Calculated properties

| compound | symmetry | system | functional | bulk modulus B$_{0}$ [GPa] |
|---|---|---|---|---|
| intermetallic Sc$_{3}$FeIn | Pm$\bar{3}$m | - | PET-OMat-S (machine-learned potential) | 64 |
| intermetallic PdAg | P2$_{1}$/m | in the unit cell of AuAg | DFT (PBEsol) | 98 |
| MgZnIn2 | R-3m | - | DFT (PBEsol) | 49 |
| nickel boride (Ni$_{2}$B$_{3}$) | P6$_{3}$/mmc | - | r2SCAN meta-GGA | 242 |
| intermetallic Hf$_{2}$NbGa | Cmcm | in the unit cell of Hf$_{2}$NbAl | r2SCAN meta-GGA | 120 |
| radium bismuth oxide (RaBi$_{2}$O$_{6}$) | P$\bar{3}$1m | - | DFT (PBEsol) | 73 |
| magnesium cadmium zinc telluride (MgCdZn$_{4}$Te$_{6}$) | P3m1 | - | SevenNet-l3i5 (machine-learned potential) | 40 |
| BeCdSiO$_{4}$ | I$\bar{4}$ | - | HSE06 hybrid DFT | 122 |
| ThSi2-type YSi$_{2}$ | - | - | HISS | 94 |
| Sr$_{5}$Bi$_{2}$OTe | P4/mmm | - | SevenNet-0 (machine-learned potential) | 35 |
| TeSe$_{2}$ | C2 | - | HSE06+D3(BJ) | 29 |
| Ta$_{3}$Co$_{4}$Ge$_{2}$Si$_{2}$ | Immm | - | MACE-MPA-0 (machine-learned potential) | 231 |